r²SCAN predicts that an In atom (neighbours O at 2.01, 2.05, 2.09 and 2.09 Å; nearest metal In at 3.27 Å; 6.77 Å from the defect) at an O vacancy holding one H (charge 0; as H on metal; the missing O was bonded to 2 In and 1 Ga; nearest metals Ga at 2.1 Å, In at 2.4 Å, In at 2.8 Å, In at 3.2 Å and In at 3.5 Å) in amorphous oxide with a metal composition of In:Ga:Zn = 10:1:1 (remark: a learned potential made the glass; it may ionize in a larger cell; this form is never the stable one in HSE06) has a s-orbital spin population in the atom's PAW sphere of 0.006 electrons, a p spin population ρ_p inside the atom's PAW sphere of 0.004 electrons and a d contribution to the atomic spin moment inside the PAW sphere of 0.001 electrons.

r²SCAN+rVV10//rev-vdW-DF2 predicts that Cl loss from SiHCl3* to give SiHCl2* and Cl* on the Si-terminated (112) facet of tetragonal-phase MoSi2 already carrying 12.1 O adatoms per nm² (slab cell with a surface area of 1.24 nm²) (remark: the same calculation in rev-vdW-DF2 missed its lab check on clean surfaces' barriers; the layer has a lower arrangement that the search missed; the surface itself rearranges; may include a further rebuilding of the surface; the barrier may be too low, as DFT didn't follow the whole path; it binds differently on the clean surface) has a transition-state destabilisation relative to the clean surface, both energies referenced to the gas (positive = less stable) of 0.55 eV.

RPBE//rev-vdW-DF2 predicts that MoCl5 adsorbed on Mo(321) precovered with 7.2 CO per nm² (1.11 nm² cell) (remark: the same calculation in rev-vdW-DF2 missed its lab check on clean surfaces; the layer rearranges into a higher form than its reference, and a lower one may exist; it may split as it lands; an adsorbed state may be short-lived) has a weakening of adsorption relative to the clean surface (positive if weaker) of 2.80 eV.

transition-state theory on rev-vdW-DF2//r²SCAN+rVV10 gives the reaction H2O(g) → OH* + H* (dissociative adsorption; OH goes to the In atom and H to the Sb atom) at two bonded surface atoms (bare In and bare Sb) on bare InSb(110) (in-plane supercell area 1.80 nm²) (remark: r2SCAN+rVV10 missed its lab check on barriers) a base-10 logarithm of the per-site rate (s⁻¹, per free site) of barrier crossing from the gas at 1 Torr and 300 °C of -4.2, a base-10 logarithm of the per-site rate (s⁻¹, per free site) of barrier crossing from the gas at 1 Torr and 400 °C of -3.1, a base-10 logarithm of the per-site rate (s⁻¹, per free site) of barrier crossing from the gas at 1 Torr and 500 °C of -2.3, a log10 of the rate constant in s⁻¹ from the adsorbed state at 300 °C of 0.9, a log10 of the rate constant in s⁻¹ from the adsorbed state at 400 °C of 2.6 and a log10 of the rate constant in s⁻¹ from the adsorbed state at 500 °C of 4.0.

HSE06 on r²SCAN geometries predicts that an H atom (of a hydroxyl; nearest O at 0.974 and 1.70 Å; its O has Zn at 1.98 Å (which has 4 O), Zn at 2.07 Å (4 O)) at interstitial H (charge -1; as a hydroxyl; nearest metals Zn at 2.5 Å, Zn at 2.5 Å, Ga at 2.6 Å, Ga at 2.6 Å and Ga at 2.9 Å) in amorphous oxide with a metal composition of In:Ga:Zn = 1:2:1 (remark: such values missed their lab check, which had only other elements; a learned potential made the glass; metals trap two of the electrons, and in HSE06 such forms are almost never as stable as charge +1; includes a lasting rearrangement of the glass) has a nuclear quadrupole coupling constant C_Q of ²H of 0.257 MHz and an EFG tensor asymmetry of 0.04.

r²SCAN+rVV10//rev-vdW-DF2 gives the surface step Ir(cyclo[CCH2CH2CHCHCH2CH2CH])* → Ir* + cyclo[CCH2CH2CHCHCH2CH2CH]* on N-precovered Ir(111) (3.9 N nm⁻²) (slab cell with a surface area of 1.03 nm²) (remark: this method puts whole depositions too far uphill; the layer rearranges into a higher form than its reference, and a lower one may exist) a reaction energy with each species adsorbed separately of 1.67 eV.

r²SCAN on HSE06 geometries predicts that the complex formed by C substituting for Al and Ga substituting for Al in alpha-Al2O3 (R-3c) (charge +2, spin 1/2, about C1 symmetry, nucleus: Al with 5 O at 1.80 to 1.94 Å, 1.88 Å from the atom with the most spin) (remark: the isotropic part lacks core polarization) has a ²⁷Al Fermi contact coupling A_iso of -18.3 MHz and a ²⁷Al dipolar hyperfine coupling b (A_∥ = a_iso + 2b) of 0.86 MHz.

ωB97X-D3(BJ) gives the gas-phase proton-transfer reaction PtF6 + HI → PtF5I + HF a ΔS_rxn at 298 K and 1 bar of 18.7 J/(mol K) and a vibrational zero-point term in Δ_rH of 3.7 kJ/mol.

r²SCAN on HSE06 geometries gives the complex formed by Sn substituting for Ge and a Si vacancy in zinc-blende SiGe (an ordered alloy, charge +1, spin 1/2, about Cs symmetry, nucleus: Ge with 3 Si at 2.40 to 2.43 Å, with the most spin) (remark: sensitive to the k-mesh; the isotropic part lacks core polarization) a ⁷³Ge Fermi contact hyperfine interaction of -105 MHz and an anisotropic ⁷³Ge hyperfine coupling constant b (A∥ = a + 2b) of -13.5 MHz.

r²SCAN gives an O atom (bonded to 2 Ga and 1 Zn; 3.40 Å from the defect) at interstitial H (charge -1; as a hydroxyl; nearest metals Ga at 2.5 Å, Zn at 2.5 Å, Zn at 2.5 Å, Zn at 2.6 Å and Ga at 2.7 Å) in amorphous gallium zinc oxide with an atomic Ga:Zn ratio of 2:1 (remark: such values missed their lab check; a learned potential made the glass; metals trap two of the electrons; includes a lasting rearrangement of the glass) a NQCC C_Q for ¹⁷O of 5.32 MHz and an EFG tensor asymmetry of 0.32.

r²SCAN predicts that an interstitial O atom at the NiAl(110) / N-terminated wz-AlN(000-1) coincidence heterointerface (one impurity atom per 0.93 nm², near-coincidence match of 8:11 surface cells, in-plane rotation 12.4°, misfit accommodated by straining AlN 3.7% and -2.7%) (remark: not checked against measurements; an idealized interface, with no sites tried inside the AlN) has a minimum segregation energy over all sites, referenced to an interstitial site in bulk NiAl (negative = attractive) of -3.00 eV.

ωB97M-V//ωB97X-D3(BJ) predicts that the reactant complex of the gas-phase protolysis TaFI4 + HF → TaF2I3 + HI (singlet) (remark: not checked against measurements) has a relative enthalpy at 298 K (vs. separated reactants) of -25.1 kJ/mol.